DFT results

gaseous Sn(PH2)Cl3 by ωB97X-D3(BJ) => dipole moment 3.06 D
gaseous Sn(CH3)3F by ωB97X-D3(BJ) => dipole moment 3.30 D
gaseous Al(PH2)Cl2 by ωB97X-D3(BJ) => dipole moment 1.36 D
gaseous RhH(Me-amd)(SiHCl2)(CO)2, Me-amd: N,N'-dimethylacetamidinate by ωB97X-D3(BJ) => dipole moment 5.56 D
gaseous V(C12H18N)2 (C12H18N has SMILES c1c[cH-]c(CCN2CCCCC2)c1), from the crystal with space group P21/c, 2 formula units per primitive cell by rev-vdW-DF2 => dipole moment 0.86 D, mean V-C bond length 2.264 Å
free pair of neutral lutetium and lead atoms, lowest electronic state found, positive if the Pb end is positive by scalar-relativistic r2SCAN => dipole moment (1.6 Å apart) -3.84 D, dipole moment (1.8 Å apart) -3.51 D, dipole moment (2 Å apart) -3.67 D, dipole moment (2.2 Å apart) -2.26 D, dipole moment (2.4 Å apart) -2.94 D, dipole moment (2.6 Å apart) -2.18 D
gaseous SiBr3SiBrF2 by ωB97X-D3(BJ) => dipole moment 0.82 D
gaseous Al2(C6H14NO)2(Me)4 (C6H14NO has SMILES CC(C)N([O-])C(C)C), from the crystal with space group P-1, 1 formula unit per primitive cell by rev-vdW-DF2 => dipole moment 0.00 D, lowest harmonic wavenumber 8 cm-1, mean Al-O bond length 1.886 Å, mean Al-C bond length 1.971 Å
gaseous MoO2((CH3)3CNH)F by ωB97X-D3(BJ) => dipole moment 4.78 D
gaseous Sn(SiCl2CH3)(CH3)3 by ωB97X-D3(BJ) => dipole moment 2.58 D
gaseous W(C11H19N2)2(NtBu)O (C11H19N2 has SMILES CC(C)(C)c1cc(C(C)(C)C)[n-]n1), from the crystal with space group P-1, 2 formula units per primitive cell, hypothetical packing copied from the Mo analogue by rev-vdW-DF2 => dipole moment 2.84 D, mean W-O bond length 1.740 Å, mean W-N bond length 2.091 Å
gaseous La(OAc)3, name: tris(acetato)lanthanum by ωB97M-V without VV10//ωB97X-D3(BJ) => dipole moment 0.12 D
gaseous MoO2(NH2)(iPr-amd), name: amido(N,N'-diisopropylacetamidinato)dioxomolybdenum by ωB97M-V without VV10//ωB97X-D3(BJ) => dipole moment 5.64 D
gaseous MoH2(OC6H5)Cp by ωB97X-D3(BJ) => dipole moment 1.85 D
gaseous In2(C4H7O3)2(Me)4 (C4H7O3 has SMILES COC(=O)C(C)[O-]), from the crystal with space group P21 by rev-vdW-DF2 => dipole moment 0.00 D, lowest harmonic wavenumber 16 cm-1, mean In-O bond length 2.237 Å, mean In-C bond length 2.162 Å
gaseous Pt(CH3C(O)O)Cl(CO)2 by ωB97X-D3(BJ) (remark: a species has a lower, rearranged form) => dipole moment 3.79 D